Computed values

[PET-OMat-S (machine-learned potential)] Co₂IrNb [P4/mmm], (110)-plane biaxial strain: +1.6%, cell clamped out of plane: lowest zone-center optical phonon frequency (negative if imaginary) = 128.8 cm-1
[TM] zinc-blende InP [F-43m], -1.5% biaxial strain in the (110) plane: E_strain = 4.831 meV/atom, avg. in-plane stress (+ = tension) = -1.994 GPa